Calculated properties

HfZrO4 (Pc), N on O's site next to Ti on Hf's site, polar orthorhombic phase, Hf and Zr in alternate (001) planes, charge 0, spin 1/2, on the O site with 2 Hf and 1 Zr at a mean 2.11 Å, about C1 symmetry, nucleus: Zr with 6 O at 2.02 to 2.27 Å and 1 N at 2.29 Å, 2.29 Å from the atom with the most spin by PBEsol on HSE06 geometries (remark: not checked against measurements; this charge is never the stable one) => ⁹¹Zr nuclear quadrupole coupling constant (NQCC) -24.9 MHz
amorphous oxide of Ga and Zn in the atomic ratio 5:1, O atom (neighbours Ga at 1.83 Å (which has 4 O), Ga at 1.92 Å (4 O), Ga at 1.96 Å (5 O), Zn at 2.39 Å (5 O); 3.71 Å from the defect) at an O vacancy (charge +2; the missing O was bonded to 3 Ga; nearest metals Ga at 1.9 Å, Ga at 2.6 Å, Ga at 2.8 Å, Ga at 3.0 Å and Ga at 3.0 Å), spectral broadening 1 eV, measured ZnO peak used as the energy calibration standard by LAK with a full core hole on r2SCAN geometries (remark: such values missed their lab check; a learned potential made the glass; includes a lasting rearrangement of the glass) => rising-edge energy at 0.25 Mb in the O K-edge absorption spectrum 532.83 eV, O K-edge XAS intensity-weighted average energy (IWAE, 528–548 eV) 538.73 eV, photon energy of the 1st of 3 absorption maxima at the oxygen K edge 534.3 eV, energy of the 2nd of 3 maxima in the oxygen K-edge X-ray absorption spectrum 536.2 eV, O K-edge absorption peak energy (3rd of 3 peaks) 540.8 eV
Ti(N(CH3)2)Cl2/Ti5Si3(0001) (Si/Ti-terminated) by r2SCAN+rVV10//rev-vdW-DF2 (remark: the same calculation in rev-vdW-DF2 missed its lab check; run without spin, with rev-vdW-DF2's change with spin added; the program warned about an electronic state) => formation energy relative to Ti(s), CH4(g), NH3(g), HCl(g) and H2(g) -4.66 eV
a Si vacancy near the interface of Si3N4 on Si(001), 1.2 Å into the Si from interface 1, at a site bonded to 2 N + 2 Si by HSE06 (remark: one site in one model; the defect moves or rebonds away from this site; its rebonding leaves an atom further out short of a bond; this method missed its lab check) => isotropic part of the 29Si hyperfine tensor at the atom with the largest spin, charge state -1 -376.1 MHz
adsorbate-free β-Si3N4(0001), Cl atom (in Cl3Si; bonded to Si; one of 3 alike) of the adsorbed product of the step SiCl3* → SiCl2* + Cl* (earlier: Si2Cl6 dissociates at its bond to SiCl3; SiCl3 = trichlorosilyl), adsorbed at a surface density of 0.67 × 10¹⁴ per cm² by r2SCAN on r2SCAN+rVV10 geometries (remark: the surface is metastable, as it has a lower form; the product may have lower forms) => ground-state Bader charge of Cl -0.73 e, final-state Bader charge of Cl, including the core-hole charge 0.01 e, Bader electron gain ΔN of the adsorbate in response to core ionization (overestimates the transferred charge) 0.39, max–min spread in initial-state Cl 2p3/2 chemical shifts among like atoms 0.29 eV
C (Fd-3m), Al on C's site next to Sn on C's site, charge 0, spin 1/2, about Cs symmetry, nucleus: C with 4 C at 1.52 to 1.55 Å, 4.19 Å from the atom with the most spin by DD-PBE0 on HSE06 geometries => isotropic HFCC for ¹³C 14.4 MHz, dipolar ¹³C hyperfine coupling constant T (A∥ = a_iso + 2T) 1.15 MHz, ∫(ρ↑ − ρ↓) dV over the atom's Voronoi cell 0.010 electrons
GaAs (gallium arsenide), complex of a Ga antisite on the As site and a N-on-As substitution, charge -2, atom: As with 4 Ga at 2.42 to 2.57 Å, 3.9 Å from the defect by HSE06 ΔSCF on r2SCAN geometries (remark: such values missed their lab check; one k-point can split like atoms by about 0.3 eV) => ΔBE(As 3d) vs. defect-free bulk -0.63 eV
chlorinated (-111)-oriented slab of monoclinic HfO2 with 9.2 × 10¹⁴ chlorine atoms per cm², ligand transfer Cl* + Htfac → tfac* + HCl (tfac = trifluoroacetylacetonate), which hands tfac to a top Hf atom (originally bonded to 4 O and 3 Cl), periodic surface cell, 1.31 nm² in area by transition-state theory on RPBE//r2SCAN+rVV10 (remark: r2SCAN+rVV10 missed its lab check on barriers; a higher saddle may lie on the way; a lower path may exist; includes the strain of a crowded layer) => log10 of the rate per empty site in s⁻¹ for gas-phase reactant at 1 Torr crossing the barrier at 150 °C -24.0, log10 of the rate per empty site in s⁻¹ for gas-phase reactant at 1 Torr crossing the barrier at 250 °C -19.4, log10 of the rate per empty site in s⁻¹ for gas-phase reactant at 1 Torr crossing the barrier at 350 °C -16.3